Calculated properties

| compound | symmetry | case | method | remark | result |
|---|---|---|---|---|---|
| Zr2MnCu | P4/mmm | - | GGA-PBEsol | - | mean atomic volume 16 Å^3/atom |
| CsCl-type LaAg | Pm-3m | (110) surface, 10.6 Å film | MS0 | - | vacuum work function 2.8 eV |
| monoclinic Sb$_2$AsS$_2$ | C2/m, #12 | Au atom occupying a Sb lattice site (3-fold site), 1 out of 12 | rVV10 | - | mean density of states in a window of roughly ±0.4 eV centred on E$_F$ 0.164 states/eV per atom |
| rhombohedral Zr$_8$Ga$_4$B$_3$C | R$\bar{3}$m, #166 | - | r²SCAN | - | formation energy -0.6 eV atom⁻¹ |
| triclinic intermetallic ZnIn$_4$Ga$_5$ | P1, #1 | Li atom occupying a Ga lattice site (site 1 of 5), 1 out of 15 | PET-MAD-S 1.6 (machine-learned potential) | doubtful | substitution energy -0.7 eV |
| ScZr2Zn5 | I4/mmm | (100) surface, 6.6 Å film | PET-MAD-S 1.6 (machine-learned potential) | - | surface energy γ 1.6 J/m^2 |
| monoclinic hafnium tungsten carbide (HfW$_3$C$_4$) | C2/m, #12 | (010) surface plane, d$_{slab}$ = 6.2 Å | HSEsol+SOC | - | mean density of states in a window of roughly ±0.2 eV centred on E$_F$ 0.340 states/eV per atom |
| tetragonal magnesium mercury zinc selenide (MgHgZn$_2$Se$_4$) | I$\bar{4}$, #82 | - | GGA-PBEsol | - | elastic stiffness c44 28.60 GPa; max. Γ phonon freq. (computed cell) 277.9 1/cm; ν$_{VRH}$ 0.340; polycrystalline longitudinal sound velocity 3.850 km s⁻¹; isotropic aggregate V$_S$ 1.898 km s⁻¹; Debye temperature from elastic constants 217.7 K |
| (101)-oriented tetragonal intermetallic Mg$_4$FeRh$_5$ surface | P4/mmm, #123 | d$_{slab}$ = 9.0 Å | PBEsol+DMFT | - | long-time d-shell moment in the paramagnet (maximum over sites) 2.943 μ_B; instantaneous d-shell moment (maximum over sites) 3.083 μ_B |
| hexagonal intermetallic Ca$_3$Mg$_3$In$_2$Ga | P$\bar{6}$2m, #189 | - | GGA-PBEsol | doubtful | mean density of states in a window of roughly ±0.2 eV centred on E$_F$ 0.527 states/eV per atom |
| In8PAs6Sb | Pmm2 | neutral F interstitial, 32-atom cell | BEEF-vdW | - | calculated gap between the highest occupied and lowest unoccupied levels 0.000 eV |
| Ti2C | P-3m1 | neutral Ti interstitial, 27-atom cell | r²SCAN | - | mean density of states in a window of roughly ±0.4 eV centred on E$_F$ 0.822 states/eV per atom |